Calculated properties

Fe5PtPd3Ni in P4mm, (110)-oriented surface, 5.6 Å thick film | DFT-r2SCAN | surface energy 2.03 J/m²